Simulation summary

CH3C(CH2)N adsorbed on the Si-terminated CoSi2(111) surface pre-covered by 2.7 Co nm⁻², 1.12 nm² cell
functional: rev-vdW-DF2
total net Bader charge summed over the adsorbate atoms: -1.31 e
Δφ on adsorption: -0.67 eV
highest-frequency harmonic mode of the adsorbate: 3036 1/cm

AlAs (F-43m), Be on Al's site at the As core of the perfect 60° dislocation, Burgers vector 1/2⟨110⟩, line along ⟨110⟩, glide plane (111), core structure: glide set, with a 5/7 ring and a single period, one defect per 16.1 Å of line
functional: HSE06 on r²SCAN geometries
remark: the same calculation in r2SCAN missed its lab check in Si; includes the potential of a charged line, which depends on the cell
E_b to the dislocation (E_b > 0 attractive), E_F − E_VBM = 0.65 eV: 1.05 eV
E_b to the dislocation (E_b > 0 attractive), E_F − E_VBM = 1.65 eV: 0.03 eV

the aqueous cleavage of the Si-H bond of SiH(CH3)2-H (a cluster model of hydrogen-rich SiC or SiCO) by HF, 3 further explicit waters, etchant at 1 mol/L, direct path with no adduct
functional: PBE0-D3(BJ)/SMD//B3LYP-D4
remark: this method missed its lab check
largest free energy barrier at 25 °C measured from the reactants or any preceding minimum: 104.7 kJ mol⁻¹
log10 of the pseudo-first-order Eyring rate constant per bond in s⁻¹ at 25 °C and 1 mol/L etchant: -5.6

SiGe etching by aqueous OH⁻ plus N(CH3)4⁺ (cluster GeH(SiH3)(OH)-SiH3, Ge-Si bond broken), 3 further explicit waters, etchant at 1 mol/L, its parts already together, direct path with no adduct
functional: ωB97M-V/C-PCM//B3LYP-D4
remark: this method missed its lab check; the change with temperature is unreliable; ωB97M-V's barriers for Ge and SiGe are far above those from measured etch rates
log10 of the reaction rate per bond in 1/s from the Eyring equation at 80 °C with the preassociated etchant complex at 1 M: -0.1

reaction Ni(CH2CHCH2)(Cp)* → Ni(cyclo[CCHCHCHCH])(CH2CHCH2)* + H* on Si-terminated NiSi2(111) precovered with 15.6 Ni per nm², 1.15 nm² cell
functional: RPBE//rev-vdW-DF2
remark: it binds differently on the clean surface
TS energy shift, covered minus clean surface, gas-referenced: -0.05 eV

α-cristobalite SiO2(101) terminated by 4.9 non-geminal single silanol groups per nm², reaction O-TaCl4* + AlHMe2 → O-TaHCl3* + AlMe2Cl (ligand swap with a co-reactant; following O-H* + TaCl5 → O-TaCl4* + HCl; the grafted Ta is bonded to one O and one OH of the surface), 1.63 nm² cell
functional: transition-state theory on r²SCAN+rVV10
remark: not checked against measurements; the products lie above the transition state; the saddle may be that of another motion
lg(k/s⁻¹), adsorbed state → TS, at 100 °C: 4.9
lg(k/s⁻¹), adsorbed state → TS, at 200 °C: 6.6
lg(k/s⁻¹), adsorbed state → TS, at 300 °C: 7.7
lg(k/s⁻¹), adsorbed state → TS, at 400 °C: 8.4

amorphous indium zinc oxide with an atomic In:Zn ratio of 1:2, O atom (of those within 4 Å) whose 1s level changes most at an O vacancy (charge +2)
functional: r²SCAN with half a core hole
remark: such values missed their lab check; a learned potential made the glass; some sites aren't minima in HSE06; some sites include a lasting rearrangement of the glass
mean O K-edge XAS centroid shift over 31 sites, relative to the same atom in the defect-free structure: -0.20 eV
shift of the intensity-weighted mean energy of the oxygen K-edge absorption from the same atom's defect-free value, minimum over 31 sites: -0.63 eV
shift in the center of gravity of the O K-edge absorption spectrum relative to the same atom in the defect-free structure, highest value among 31 sites: 0.17 eV
SD (1σ) of the shift in O K-edge XANES centroid energy over 31 sites: 0.21 eV
O K-edge absorption centroid shift relative to the same atom without the defect, averaged over the 3 sites coordinated by 2 In and 1 Zn: -0.08 eV
O K-edge absorption centroid shift relative to the same atom without the defect, averaged over the 8 sites coordinated by 2 In and 2 Zn: -0.17 eV

bare (110)-oriented Mo, band of the antisymmetric C-H stretch of CH3 bonded to Mo and Si (2 modes per cell) at the reacting site before the step F* + SiMe3* → SiMe3F (earlier: SiMe3F dissociates at its bond to F), 1.1 nm² cell
functional: GGA-PBEsol
remark: not checked against measurements
infrared intensity per cell for polarization perpendicular to the surface: 0.0 km/mol

NbAs (I41md, #109), substrate-free layer, 0.69 nm thick, parallel to the (100) plane, 4 atomic layers, with 2.4 Cl atoms/nm² adsorbed in an ordered layer on the top face, 300 K, current along [001]
functional: r2SCAN meta-GGA
remark: not checked against measurements; a slightly lower magnetic state may exist
ballistic conductance per unit width: 1.33 G₀/nm
conductance per unit cross-section in the ballistic limit: 0.148 ×10¹⁵ S/m²
ballistic G/A as a fraction of the bulk value: 7.15
relative conductivity σ/σ_bulk (constant-τ approximation, same τ for both): 4.49

zinc-blende GaAs (F-43m), As on Ga's site next to C on As's site, in its lowest form at each charge
functional: HSE06 hybrid DFT
relaxation volume of the defect with charge +1, electron chemical potential at the VBM: -25.1 Å³
Ω_rel for q = +1 with E_F at the conduction-band minimum: -6.4 Å³
∂E^f/∂ε_biax, (001) plane, tensile ε > 0, q = +1, E_F = VBM: 130 meV/%
rate of change of the formation energy with uniaxial-stress tensile strain along [110], q = +1, Fermi energy at the valence band edge, lowest value over orientations: 61 meV/%
max. dE_f/dε over orientations (uniaxial stress ∥ [110], tensile ε > 0, q = +1, E_F = E_VBM): 66 meV/%

monoclinic HfO2 (P21/c), Sc on Hf's site next to interstitial Cu, charge +1, spin 1/2, about C1 symmetry, nucleus: Hf with 7 O at 2.05 to 2.22 Å and 1 Cu at 2.59 Å, 2.59 Å from the atom with the most spin
functional: HSE06 hybrid DFT
remark: hardly checked against measurements for such a metal; the isotropic part lacks core polarization
Hf-177 isotropic HFCC: -5.09 MHz
¹⁷⁷Hf dipolar HFC A_dip (A∥ = A_iso + 2A_dip): -0.28 MHz

TiO2-terminated tetragonal SrTiO3(001), initially bare, with 7.4 O per nm² each replaced by 2 Cl, reaction O(surface) + Cl2(g) → 2 Cl(surface) + 1/2 O2(g), 1.21 nm² cell
functional: RPBE//r²SCAN+rVV10
remark: not checked against measurements; a rebuilt layer, which a real surface needn't reach
mean differential reaction energy over the range from zero to this coverage: -0.47 eV

amorphous oxide with a metal composition of In:Ga:Zn = 2:3:1, Ga atom (bonded to 5 O at 1.89 to 2.19 Å), defect-free, quenched sample 5
functional: HSE06 on r²SCAN geometries
remark: such values missed their lab check; a learned potential made the glass
C_Q (e²qQ/h) of ⁷¹Ga: -7.7 MHz

ordered Hf0.5Zr0.5O2 (Pc, #7), Ga–W complex (Ga_Hf–W_Hf), polar orthorhombic phase, Hf and Zr in alternate (001) planes, charge -1, spin 1, about C1 symmetry, nucleus: W with 7 O at 1.99 to 2.30 Å, part of the defect and with the most spin
functional: r²SCAN on HSE06 geometries
remark: transition-metal guests' couplings missed their lab check; the orbital term is left out, and may be large; the isotropic part lacks core polarization; in a test radical the isotropic part was over 25% off the all-electron value
¹⁸³W anisotropic HFCC (A∥ − A_iso)/2: 8.31 MHz

wurtzite AlN (P63mc), Ga on Al's site next to O on N's site, charge 0, spin 1/2, about Cs symmetry, nucleus: O with 3 Al at 1.81 to 1.83 Å, part of the defect, 2.51 Å from the atom with the most spin
functional: HSE06 hybrid DFT
remark: this charge is never the stable one
PAW-sphere p spin population of the atom: 0.086 electrons

amorphous indium gallium oxide with an atomic In:Ga ratio of 1:2, Ga atom (bonded to 4 O; 2.62 Å from the defect) at an O vacancy holding two H (charge 0; as two H on metals; the missing O was bonded to 3 Ga; nearest metals Ga at 1.9 Å, Ga at 2.3 Å, Ga at 2.7 Å, Ga at 3.0 Å and Ga at 3.3 Å)
functional: HSE06 on r²SCAN geometries
remark: such values missed their lab check; a learned potential made the glass; includes a lasting rearrangement of the glass; the sign means little, as η is near 1
C_Q (e²qQ/h) of ⁷¹Ga: -19.5 MHz

gas-phase TaH2Cl3···BH3 adduct formed prior to ligand exchange to TaH3Cl2 and BH2Cl, singlet
functional: PW6B95-D3(BJ)//ωB97X-D3(BJ)
remark: not checked against measurements
ΔH(298 K) relative to separated reactants: -185.6 kJ mol⁻¹

vacuum-separated ZrO2 (100) slab containing 6 cation planes and constructed from the non-centrosymmetric orthorhombic structure (space group Pca2_1), polar axis c, 1×2 cell, bare, doped with 1 Ta for Zr and 1 N for O per 51 Å² cell, dopants in the outermost cation layer
functional: r²SCAN+rVV10
remark: not checked against measurements; the k-mesh can miss a band edge
ionization energy of the surface near the dopants: 7.24 eV
VBM depth below the far-side vacuum level: 7.51 eV
electron affinity of the surface near the dopants: 3.50 eV
surface electron affinity on the side of the slab furthest from the dopant atoms: 3.77 eV
calculated band gap (counting any surface states): 3.74 eV

the gas-phase protolysis MoO(CH3O)2Cl2 + CH3OH → MoO(CH3O)3Cl + HCl
functional: ωB97X-D3(BJ)
entropy of activation at 298 K and 1 bar (singlet pathway, from separated reactants): -163.8 J/(mol K)
change in zero-point energy on going from the free reactants to the singlet transition state: -7.8 kJ mol⁻¹

reaction 3 WO2Cl2(g) + 4 CO(g) → W(s) + 2 WOCl3(g) + 4 CO2(g)
functional: RPBE//rev-vdW-DF2
remark: this method missed its lab check, putting depositions too far uphill
reaction energy (electronic): -0.66 eV
free energy of reaction, ΔG_r, at 200 °C and a partial pressure of 1 bar for each gas: 0.47 eV
free energy of reaction, ΔG_r, at 300 °C and a partial pressure of 1 bar for each gas: 0.65 eV
free energy of reaction, ΔG_r, at 400 °C and a partial pressure of 1 bar for each gas: 0.83 eV

4H-SiC (P63mc), Mg on Si's site next to a vacancy of Si, on the quasi-cubic site of Si and the quasi-cubic site of Si, net spin 0 μB at charge 0 and 1 μB at charge -1, in a metastable form at charge -1
functional: DD-r²SCAN
remark: the same atoms are lower as another defect; the spin is unsure; may be a broken-symmetry spin state; such barriers missed their lab check, and real ones can be far lower
activation barrier for capture of a hole at charge -1, Marcus model: 1.23 eV

galena (PbS), interstitial Mo (Mo_i)
functional: r²SCAN+rVV10 with HSE06 band edges
remark: a lower state may be missing; a charge may not be stable; this method missed its lab check on levels
ZPL energy for hole capture by the +3 charge state: 0.46 eV
relaxation energy for hole capture in charge state +3: 0.34 eV
average phonon energy ⟨ħω⟩ for hole trapping at a defect of charge +3: 24 meV
lower bound on the HR factor for hole capture at charge +3: 14.4
classical energy barrier for hole capture by multiphonon emission at charge +3: 0.01 eV

single Ge-for-Si substitution in the surface plane of Ti5Si3(0001) with mixed Si/Ti termination
functional: RPBE on rescaled rev-vdW-DF2 geometries
remark: the same calculation in rev-vdW-DF2 missed its lab check on pure metals; reference state: run without spin, though it may be magnetic
impurity segregation energy, E(this site) − E(same site type 5.1 Å deep): -0.39 eV

monoclinic ZrO2, Ca–F complex (Ca_Zr–F_i), charge -3, atom: Ca with 7 O at 2.25 to 2.48 Å and 1 F at 2.47 Å, part of the defect
functional: r2SCAN meta-GGA
net Bader charge on Ca in the ground state: 1.58 e

extra oxygen atom in an interstitial position near the boundary between Al2O3 (amorphous) and In2O3(001) (bixbyite), 0.0 Å into the amorphous Al2O3 from interface 2, bonded to 2 Al + 1 O at charge +2, bonded to 4 In at charge -2
functional: TASK
remark: one site in one model; the defect moves or rebonds away from this site; its depth differs with its charge; the same calculation in HSE06 missed its lab check
effective correlation energy U_eff at charge state -1: -0.92 eV

ScAl (Pm-3m, #221), substrate-free layer, 0.49 nm thick, parallel to the (111) plane, 5 atomic layers, both faces Al-terminated
functional: r2SCAN meta-GGA
remark: not checked against measurements; partly reconstructed from the ideal cut; magnetic here, unlike the bulk, perhaps spuriously
E − E_bulk per atom (0 K, μ of excess atoms set to that of metallic Al): 0.802 eV/atom
E_excess/A_nominal at 0 K (surplus atoms vs. metallic Al): 1.63 J/m²

first intermediate on the reaction profile for Zr-O bond breaking in water with HF as the etchant (ZrO2 represented by the ZrF3-OZr(OH)3 cluster), 3 further explicit waters, etchant at 1 mol/L, a path on which the metal first binds the new group; at this point: with the bond whole and a new group other than water on the metal
functional: ωB97M-V/SMD//B3LYP-D4
Wiberg index of the scissile Zr–O bond to the leaving group: 0.91
IAO net charge q(Zr) of the central atom: 1.82 e
leaving O atom charge (IAO): -0.81 e

Sc-doped wurtzite ZnO with Sc on 8.33% of cation sites and charge-compensating vacancies on 4.17% of cation sites, stress-free, one quasi-random Zn42Sc4O48 cell, uniform polarization reversal through the layered hexagonal structure
functional: r2SCAN meta-GGA
remark: not checked against measurements
polarization switching barrier: 63.8 meV per formula unit
energy of the switched state relative to the initial state, with the dopant sites unchanged: -4.5 meV per formula unit

the reaction Hf(NH2)Cp2* → HfCp2(NH)* + H* on Hf/N-terminated HfN(100)
functional: r²SCAN+rVV10//rev-vdW-DF2
remark: this method puts whole depositions too far uphill; an adsorbate's ring lies on the surface, and has nearly left its metal
reaction energy for separately adsorbed reactants and products: -0.64 eV

2-atom antimony cluster supported on monolayer PtSe2 in the 1T phase, lowest form found, unreacted with the surface
functional: r²SCAN+rVV10
remark: this method missed its lab check; the intact adatom is only metastable
energy per atom to break the cluster up completely into isolated adatoms on the surface: 1.05 eV
detachment energy of one atom to an isolated adatom: 2.10 eV

product complex of the gas-phase protolysis Mo((CH3)3CN)2(N(CH3)2)2 + HCOOH → Mo((CH3)3CN)2(N(CH3)2)(HCOO) + HN(CH3)2, singlet
functional: ωB97X-D3(BJ)
H–N distance (bond formed in the reaction): 1.03 Å
Mayer bond order (MBO) of the H–N bond created during the reaction: 0.90

rhombohedral LaAlO3 (R-3c, #167), Cr substituting for Al (Cr_Al), net spin 1 μB at charge +2 and 2 μB at charge +1
functional: HISS
remark: a lower electronic state was found; such values missed their lab check
vertical emission energy for radiative electron capture at charge state +2: 4.75 eV
vertical valence-band-to-defect transition energy, initial charge +2: 1.41 eV